{"compound": "clean Mo(110)", "system": "Mg atom (bonded to 4 C, and to 3 Mo of the surface) of intact adsorbed MgCp2, coverage 0.89 × 10¹⁴ cm⁻²", "method": "PBEsol ΔSCF on r²SCAN+rVV10 geometries", "remark": "not checked against measurements; partly dissociated, with a bond stretched by over 18%", "core-level Mg 2p3/2 binding-energy shift (relative to Mg bonded to 10 C in gaseous MgCp2, after adding the adsorbate-free surface's work function) [eV]": -2.05}
{"compound": "hydroxyl-terminated MgO(111) with 13.1 bridging OH groups per square nanometer", "system": "surface Mg atom (bonded to 5 O, and to F of the adsorbate; 1.1 Å below the adsorbate-free surface's top heavy atom; Mg-O 2.01 to 2.12 Å, Mg-adsorbate F 1.98 Å; one of 2 alike) beside reacted WF6 (split into F5OW (with O from the slab, with no bond to the surface) and F (on Mg)), coverage 1.09 × 10¹⁴ cm⁻²", "method": "HSE06 ΔSCF on r²SCAN+rVV10 geometries", "remark": "its lab check passed, but had no case like this; other products may be lower", "XPS chemical shift of Mg 2p3/2 from the substrate component [eV]": 0.07}